First-principles data

[MACE-MPA-0+D3(BJ) (machine-learned potential)] RhClI2 in C2/m: shear modulus (Hill average) = 10.09 GPa, Young's modulus (Hill average) = 25.37 GPa, Poisson's ratio (Hill average) = 0.257
[MACE-MPA-0 (machine-learned potential)] CdHg4Se4Te in Cm: shear modulus (Hill average) = 13.46 GPa, Young's modulus (Hill average) = 36.13 GPa, Poisson's ratio (Hill average) = 0.342, longitudinal speed of sound in a polycrystal = 2.826 km/s, transverse speed of sound in a polycrystal = 1.384 km/s, elastic Debye temperature = 145.6 K
[SevenNet-0+D3(BJ) (machine-learned potential)] NaNbS3 (sodium niobium sulfide) in R-3: shear modulus (Hill average) = 9.51 GPa, Young's modulus (Hill average) = 26.26 GPa, elastic constant C11 = 59.90 GPa, elastic constant C12 = 32.21 GPa, elastic constant C13 = 26.28 GPa, elastic constant C33 = 44.58 GPa
[PBEsol] MgCdAg2Sc2Te6 in P1: shear modulus (Hill average) = 7.18 GPa, Young's modulus (Hill average) = 20.38 GPa, highest zone-centre vibration of the computed cell = 252.0 cm⁻¹, energy of mixing from MgAgScTe3 and CdAgScTe3 in the Cm structure = 0.271 meV/atom, Poisson's ratio (Hill average) = 0.420, longitudinal speed of sound in a polycrystal = 3.205 km/s
[PET-OMat-S (machine-learned potential)] HfZr5Al3N3 (hafnium zirconium aluminum nitride) in Cm: shear modulus (Hill average) = 80.61 GPa, Young's modulus (Hill average) = 200.6 GPa, Poisson's ratio (Hill average) = 0.244, longitudinal speed of sound in a polycrystal = 6.108 km/s, transverse speed of sound in a polycrystal = 3.554 km/s, elastic Debye temperature = 461.8 K
[SevenNet-0 (machine-learned potential)] Sc2SrSnO6 (scandium strontium tin oxide) in R3: shear modulus (Hill average) = 57.07 GPa, Young's modulus (Hill average) = 150.2 GPa, elastic constant C11 = 237.0 GPa, elastic constant C12 = 115.0 GPa, elastic constant C13 = 85.78 GPa, elastic constant C33 = 189.2 GPa
[PET-MAD-S 1.6 (machine-learned potential)] NaGaIn2Br6 (sodium gallium indium bromide) in R-3: shear modulus (Hill average) = 5.48 GPa, Young's modulus (Hill average) = 14.73 GPa, elastic constant C11 = 23.12 GPa, elastic constant C12 = 13.46 GPa, elastic constant C13 = 11.60 GPa, elastic constant C33 = 22.60 GPa
[PET-MAD-S 1.6 (machine-learned potential)] Ga3AlBAs5 in R3m: shear modulus (Hill average) = 47.71 GPa, Young's modulus (Hill average) = 117.6 GPa, elastic constant C11 = 136.6 GPa, elastic constant C12 = 41.53 GPa, elastic constant C13 = 33.62 GPa, elastic constant C33 = 169.3 GPa
[MACE-MPA-0 (machine-learned potential)] HfNbBN in R3m: shear modulus (Hill average) = 140.4 GPa, Young's modulus (Hill average) = 349.1 GPa, elastic constant C11 = 378.3 GPa, elastic constant C12 = 128.2 GPa, elastic constant C13 = 150.1 GPa, elastic constant C33 = 432.9 GPa
[EAM (force field)] ZrTiAu8 in P4/m: shear modulus (Hill average) = 20.15 GPa, Young's modulus (Hill average) = 57.62 GPa, highest zone-centre vibration of the computed cell = 178.5 cm⁻¹, energy of mixing from TiAu4 and ZrAu4 in the I4/m structure = -4.835 meV/atom, Poisson's ratio (Hill average) = 0.430, longitudinal speed of sound in a polycrystal = 3.231 km/s
[PBEsol] NaCuHgGeSSe3 in P1: shear modulus (Hill average) = 13.54 GPa, Young's modulus (Hill average) = 36.78 GPa, Poisson's ratio (Hill average) = 0.358, longitudinal speed of sound in a polycrystal = 3.385 km/s, transverse speed of sound in a polycrystal = 1.590 km/s, elastic Debye temperature = 183.8 K
[PET-OMat-S (machine-learned potential)] LaCuPdIn in R3m: shear modulus (Hill average) = 24.78 GPa, Young's modulus (Hill average) = 66.01 GPa, elastic constant C11 = 108.8 GPa, elastic constant C12 = 60.98 GPa, elastic constant C13 = 41.14 GPa, elastic constant C33 = 91.92 GPa